First-principles data

Al(CH₃)₃Cl* on Al-terminated NiAl(100)
functional: rev-vdW-DF2
remark: this method missed its lab check; a bond is so stretched that an adsorbate may be little more than its pieces; some starts fell apart, so it may be short-lived
formation energy w.r.t. Al(s) + CH₄(g) + HCl(g) + H₂(g): -1.30 eV

C on Si's site near the interface of nitrided SiO2 on the polar faces of 4H-SiC, 0.9 Å into the amorphous SiO2 from interface 2, the C face, (000-1), of 4H-SiC against nitrided SiO2, at a site bonded to 1 C + 3 O, Fermi level at the VBM of 4H-SiC, against graphite and Si
functional: DFT-HSE06
remark: one site in one model; includes a wider rearrangement of the stack; not converged with the cell's size; not checked against measurements
formation energy, charge state +2: 5.31 eV